Calculated properties

## amorphous gallium zinc oxide with an atomic Ga:Zn ratio of 1:1, Ga atom (bonded to 4 O; 2.76 Å from the defect) at an O vacancy holding one H (charge -1; as H on metal; the missing O was bonded to 1 Ga and 3 Zn; nearest metals Ga at 1.8 Å, Zn at 2.6 Å, Zn at 2.6 Å, Zn at 2.7 Å and Ga at 2.8 Å)
r2SCAN results
remark: not checked against measurements; a learned potential made the glass; metals trap two of the electrons; includes a lasting rearrangement of the glass; without the cell's charged background, about 0.2 eV higher per unit of positive charge; with the core hole its sign may differ
initial-state Ga 1s binding-energy shift (relative to its element's mean in the defect-free film): -0.05 eV
initial-state Ga 1s binding-energy shift (relative to the same atom without the defect): 0.02 eV

## [WO(C3H2O4)(OH)(H2O)2] in aqueous solution, distorted octahedral, doublet, ligand bound by 2 carboxyl O; ligand, in any protonation state: malonate
B3LYP-D4/C-PCM with no outer waters results
shortest bond length from W to the ligand's carboxyl O: 2.005 Å
longest bond length from W to the ligand's carboxyl O: 2.051 Å
bond length from W to oxo: 1.712 Å
bond length from W to hydroxide: 1.949 Å
shortest bond length from W to water: 2.142 Å
longest bond length from W to water: 2.342 Å

## Sc-P co-doped Pbcn HfO2 (9.38 cat.% Sc, 9.38 cat.% P), fully relaxed, single Hf26Sc3P3O64 SQS
r2SCAN results
remark: not checked against measurements
shortest edge of the pseudocubic cell: 4.842 Å
middle edge of the pseudocubic cell: 5.123 Å
longest edge of the pseudocubic cell: 5.625 Å

## thermal ALD of Ni on Ni(111) from Ni(acac)2, then CH3CH(CH3)OH, doses: 10 Pa for 2 s then 100 Pa for 10 s, with 5 s purges, acac: acetylacetonate
a mean-field microkinetic model on optB88-vdW//rev-vdW-DF2 (worse than guessing on published processes) results
remark: this model missed its lab check; the model has no sink for the precursor's carbon, so any that stays limits growth; no growth of Ni, with solid C favoured; that may be false, as this functional puts deposition too far uphill
net Ni growth per cycle (100 °C): 0.00 atoms/nm²
net Ni growth per cycle (200 °C): 0.00 atoms/nm²
net Ni growth per cycle (300 °C): 0.00 atoms/nm²
net Ni growth per cycle (400 °C): 0.00 atoms/nm²

## amorphous indium zinc oxide with an atomic In:Zn ratio of 1:3, Zn atom (bonded to 3 O and 1 H; to 4 O without the defect; 1.80 Å from the defect) at an O vacancy holding two H (charge +2; as one H on metal and a hydroxyl; the missing O was bonded to 4 Zn; nearest metals Zn at 1.9 Å, Zn at 1.9 Å, Zn at 2.1 Å, Zn at 3.2 Å and Zn at 3.4 Å)
LAK on r²SCAN geometries results
remark: such values missed their lab check; a learned potential made the glass
quadrupole coupling C_Q of ⁶⁷Zn: -18.9 MHz

## gaseous Fe(OH), name: hydroxoiron
G0W0@ωB97X-D3(BJ)//ωB97X-D3(BJ) results
remark: not checked against measurements; a ground state's spin is unsure
binding energy of occupied level 13 (counted from the highest, with levels of like energy grouped): 29.7 eV

## bilayer of H-WSTe (S-W-Te from the bottom) in AbA CaC stacking, registry given bottom first, anions in caps
r²SCAN+rVV10 results
remark: not checked against measurements; rough, as the gap is nearly or fully closed
energy relative to AbA BcB stacking: 13.71 meV per unit cell
electrostatic potential step (vacuum above minus below): 2734.1 mV
electron transfer from the lower layer to the upper: 5.31 ×10¹² cm⁻²

## ZrSiO4 (I41/amd), vacancy of O next to a vacancy of O, charge -3, spin 1/2, about C1 symmetry, nucleus: Zr with 6 O at 2.13 to 2.72 Å and 1 Zr at 3.09 Å, 3.09 Å from the atom with the most spin
HSE06 results
remark: hardly checked against measurements for such a metal; the orbital term is left out, and may be large; the isotropic part lacks core polarization
axial ⁹¹Zr hyperfine coupling b (A∥ = a + 2b): -9.56 MHz

## restructured clean m-ZrO2(001) after substituting 2 Cl for each of 0.9 O atoms per nm², in-plane supercell area: 1.07 nm2
r²SCAN+rVV10 results
mean Bader charge before the modification (surface Zr bonded to 1 Cl of the added atoms): 2.62 e
mean Bader charge after the modification (surface Zr bonded to 1 Cl of the added atoms): 2.60 e
mean length of the intact back bonds to O before the modification (surface Zr bonded to 1 Cl of the added atoms): 2.104 Å
mean length of the intact back bonds to O after the modification (surface Zr bonded to 1 Cl of the added atoms): 2.092 Å

## Si–Si cleavage step in silicon wet etching by aqueous OH⁻ with N(CH3)4⁺ (cluster model SiHF2-SiH3), 3 additional explicit water molecules, 1 M preassociated etchant, associative pathway
PBE0-D3(BJ)/SMD//B3LYP-D4 results
remark: this method missed its lab check; no saddle was found, so a constrained structure stands in for it
Gibbs energy of the first transition state relative to the separated reactants (Si-O forms, 25 °C): 28.7 kJ/mol

## diamond (C), Pd_C defect, charge +1, spin 1/2, about C3v symmetry, nucleus: C with 3 C at 1.48 to 1.51 Å and 1 Pd at 1.85 Å, 3.11 Å from the atom with the most spin, mean of 3 alike
r²SCAN on HSE06 geometries results
net spin on the atom (in its Voronoi cell): 0.029 electrons

## rutile SnO2, Ga_Sn–Ga_Sn, charge -1, spin 1/2, about Cs symmetry, nucleus: Ga with 6 O at 1.92 to 2.17 Å, part of the defect, 2.17 Å from the atom with the most spin
r²SCAN on HSE06 geometries results
remark: the isotropic part lacks core polarization; in a test radical the isotropic part was over 25% off the all-electron value
isotropic ⁶⁹Ga hyperfine coupling a: -35.5 MHz
axial ⁶⁹Ga hyperfine coupling b (A∥ = a + 2b): -0.53 MHz

## BN (F-43m), Mg on B's site next to a vacancy of N, in its lowest form at each charge
HSE06 results
remark: not checked against measurements
transition level above the valence band top at a hydrostatic volume change of -1.5% (+1/0): 0.914 eV
transition level above the valence band top at a hydrostatic volume change of +1.5% (+1/0): 1.056 eV
transition level above the valence band top at -2% biaxial strain in the (001) plane in the most favourable orientation (+1/0): 0.746 eV
transition level above the valence band top at +2% biaxial strain in the (001) plane in the most favourable orientation (+1/0): 0.964 eV
transition level above the valence band top at -1% strain under uniaxial stress along [110] in the most favourable orientation (+1/0): 0.922 eV
transition level above the valence band top at +1% strain under uniaxial stress along [110] in the most favourable orientation (+1/0): 1.000 eV

## AlTiN2 (I41/amd), P_i defect, another low-energy site, P kicks out an N and takes its site, P next to 3 Al, 3 Ti and 2 N, host N displaced off lattice sites, 0.08 Å from the nearest ideal N site
RPBE on rescaled r²SCAN geometries results
remark: not checked against measurements; the small cell strains the interstitial, raising its energy
relative energy (above r2SCAN's most stable site, which has P next to 3 Al and 3 Ti and 2 N, host N displaced off the lattice sites; without zero-point energy): 0.13 eV

## Ta4N3 (I4/mmm), F hopping between interstitial positions, F replacing and ejecting N, fast direction, weakly anisotropic
PBEsol + harmonic transition-state theory on rescaled r²SCAN geometries and vibrations results
remark: not checked against measurements
log10 of the diffusivity in m²/s (100 °C): -44.6
log10 of the diffusivity in m²/s (400 °C): -27.5
log10 of the diffusivity in m²/s (800 °C): -19.7
activation energy of diffusion (Arrhenius slope at 400 °C): 2.83 eV
log10 of the diffusion prefactor D0 in m²/s (400 °C): -6.4

## bond-breaking step IrF6* → IrF5* + fluorine adatom on iridium (111) with a preadsorbed C2H5 density of 4.8 nm⁻², periodic surface cell of 1.03 square nanometres
rev-vdW-DF2 results
remark: this method missed its lab check on clean surfaces' barriers
activation barrier from the adsorbed reactant: 0.68 eV
energy of the transition state relative to the gas-phase reactant: -1.70 eV
energy of the transition state less that on the clean surface, both relative to the gas: 0.47 eV

## decomposition of surface-bound SiH2Cl2 to surface-bound SiH2Cl and Cl on Si-terminated TaSi2(10-12) bearing an Cl precoverage of 9.2 per nm², periodic surface cell of 1.53 square nanometres
harmonic transition-state theory on r²SCAN+rVV10//rev-vdW-DF2 results
remark: the same calculation in rev-vdW-DF2 missed its lab check on clean surfaces' barriers; the surface itself rearranges; the layer rearranges into a lower form than its reference; it may split as it lands; the layer has a lower arrangement that the search missed; counts from the reactant's rearranged layer; the top may be too high, as its layer is in a higher form than the reactant's; may include a further rebuilding of the surface; the layer is metastable; only an estimate, as no saddle converged
log10 of the forward rate constant in s⁻¹ (200 °C): -20.9
log10 of the forward rate constant in s⁻¹ (300 °C): -15.5
log10 of the forward rate constant in s⁻¹ (400 °C): -11.7

## Cu(CH3C(O)CHC(CH2)O)(acac) adsorbed on Al/Cu-terminated θ-CuAl2(101), acac: acetylacetonate
rev-vdW-DF2 results
remark: some starts fell apart, so it may be short-lived
shortest bond from adsorbate Cu to surface Al: 2.40 Å
shortest bond from adsorbate Cu to surface Cu: 2.51 Å
shortest bond from adsorbate C to surface Cu: 2.17 Å
shortest bond from adsorbate O to surface Al: 1.84 Å
longest C-C bond length within the adsorbate: 1.50 Å
longest C-O bond length within the adsorbate: 1.32 Å

## rock salt Zn0.67Mg0.33O with Se on 8.33% of the anion sites, fully relaxed, single Zn32Mg16O44Se4 SQS
LDA results
remark: not checked against measurements
lattice constant a: 4.326 Å

## •N≡Ga2Al dangling bond with an added F, near the interface of Si3N4 on polar-face Al0.25Ga0.75N, 1.1 Å deep in Al0.25Ga0.75N, interface 2, N-face (000-1) Al0.25Ga0.75N/Si3N4
HSE06 results
remark: one site in one model; the site was built around H, so may be tight; a lower structure may be missing; a nearby site is lower; a lower state of another sort isn't counted; not checked against measurements
binding energy (positive if bound) relative to interstitial F 6.0 Å into the Al0.25Ga0.75N (Fermi level at the VBM of Al0.25Ga0.75N): 3.30 eV

## gaseous ZrF4(PH3)⁻, doublet, in loosely held pieces, anion of: tetrafluoro(phosphine)zirconium
ωB97X-D3(BJ) results
shortest Zr-F distance: 1.992 Å
Zr-P distance: 4.442 Å

## Ge_Ga point defect close to the interface of amorphous Al2O3 on amorphous InGaZnO4, interface 2, depth 0.2 Å into a-InGaZnO4, 5 oxygen neighbors
HSE06 results
remark: one site in one model
net spin moment (charge state +1): 0.00 μB
length of the Ge atom's shortest bond, to O (charge state +1): 1.790 Å
intrinsic atomic orbital (IAO) charge of the Ge atom (charge state +1): 1.56 e

## amorphous SiO2 with 4.1 OH/nm², band of the bend of OH bonded to Si (mixed with the Si-O stretch of OH bonded to Si; motion of the slab's own bonds; the highest in wavenumber of 3 such; one mode per cell) at the reacting site before the step O-H* + O-MoOCl3* → (O)2MoOCl2* + HCl (earlier: MoOCl4 binds at O-H and loses Cl as HCl), slab model with a cell area of 1.5 nm²
r²SCAN+rVV10 results
remark: such values missed their lab check in r2SCAN+rVV10; one small patch, and a learned potential made the glass
harmonic wavenumber: 983 cm-1

## m-HfO2, Nb_Hf–C_O, charge +2, spin 1/2, on the O site with 3 Hf at a mean 2.08 Å, about C1 symmetry, nucleus: Hf with 7 O at 2.02 to 2.24 Å, 3.1 Å from the atom with the most spin
r²SCAN on HSE06 geometries results
remark: hardly checked against measurements for such a metal; the isotropic part lacks core polarization
isotropic ¹⁷⁷Hf hyperfine coupling a: 29.6 MHz
axial ¹⁷⁷Hf hyperfine coupling b (A∥ = a + 2b): 1.95 MHz